Calculated properties

I4/mmm Gd2BiO2(001) on I-4 ZnAl2Te4(100) | r2SCAN+rVV10 | shortest interatomic distance across the interface 3.03 angstrom | interface dipole Δ -1.83 eV
film of sodium chloride (110) on copper gallium sulfide (101) | r2SCAN+rVV10 | work of separation (WoS) 0.410 J/m^2 | shortest interatomic distance across the interface 2.26 angstrom | interface dipole Δ -2.19 eV
interface of β-Al<sub>0.25</sub>In<sub>0.25</sub>Ga<sub>1.5</sub>O<sub>3</sub> with β-Al<sub>0.75</sub>In<sub>0.5</sub>Ga<sub>0.75</sub>O<sub>3</sub>, (001) orientation, at the in-plane lattice constant of β-Al<sub>0.25</sub>In<sub>0.25</sub>Ga<sub>1.5</sub>O<sub>3</sub> | a dielectric-dependent hybrid + SOC | ΔE<sub>c</sub> (second layer relative to the first layer) 0.0814 eV | calculated band gap of the first layer 4.93 eV | calculated band gap of the second layer 4.96 eV
Fddd Ag2SeO4(011) on Amm2 BaTiO3(010) | r2SCAN+rVV10 | work of separation (WoS) 1.32 J/m^2 | shortest interatomic distance across the interface 2.30 angstrom | interface dipole Δ -0.365 eV
film of iridium(111) on molybdenum phosphide (10-10) | r2SCAN+rVV10 | work of separation (WoS) 4.11 J/m^2 | shortest interatomic distance across the interface 2.24 angstrom | ΔΦ (film relative to the substrate) 0.223 eV
F-43m AlSb(110) on P42/nmc HfO2(100) | r2SCAN+rVV10 with HSE06 band edges | ΔE<sub>v</sub> (film relative to the substrate) 4.56 eV | ΔE<sub>c</sub> (film relative to the substrate) -0.188 eV
Pnma Tl2BeF4(001) on P63/mmc MoS2(0001) | r2SCAN+rVV10 with HSE06 band edges | ΔE<sub>v</sub> (film relative to the substrate) -1.19 eV | ΔE<sub>c</sub> (film relative to the substrate) 2.43 eV
bismuth telluride monolayer on a gold(110) electrode | r2SCAN+rVV10 with HSE06 band edges (remark: this method failed a lab check: a barrier's change between two contacts, against spectra) | φ<sub>Bp</sub> 1.31 eV
film of cubic germanium telluride (100) on zinc gallate (100) | r2SCAN+rVV10 | shortest interatomic distance across the interface 1.90 angstrom | interface dipole Δ -0.700 eV
Cmcm ZrSi2(010) on P-3m1 MgO2H2(0001) | r2SCAN+rVV10 with HSE06 band edges (remark: this method failed a lab check: a barrier's change between two metals on one substrate) | φ<sub>Bn</sub> 1.39 eV | φ<sub>Bp</sub> 5.15 eV
HfS2 on PtSTe | r2SCAN+rVV10 with HSE06 band edges (remark: unreliable, as it has next to no gap) | ΔE<sub>c</sub> (top layer relative to the bottom layer) -0.964 eV
film of beryllium sulfide (111)B on yttrium orthosilicate (10-1) | r2SCAN+rVV10 | work of separation (WoS) 1.73 J/m^2 | shortest interatomic distance across the interface 1.54 angstrom | interface dipole Δ 2.72 eV
niobium(110)–lanthanum aluminate (10−10) (rhombohedral perovskite type) interface | r2SCAN+rVV10 with HSE06 band edges | φ<sub>Bn</sub> 1.30 eV
film of rubidium oxide (110) on antimony trisulfide (100) | r2SCAN+rVV10 | work of separation (WoS) 0.671 J/m^2 | shortest interatomic distance across the interface 1.90 angstrom | interface dipole Δ -1.73 eV
zirconia covered by In<sub>3</sub>Ru | r²SCAN (remark: a learned potential made the glass; this method failed a lab check: effective work function on HfO₂) | effective workfunction Φ<sub>eff</sub> 3.96 eV
film of rhodium(100) on barium oxide (100) | r2SCAN+rVV10 with HSE06 band edges (remark: this method failed a lab check: a barrier's change between two metals on one substrate) | φ<sub>Bn</sub> 0.808 eV | φ<sub>Bp</sub> 2.42 eV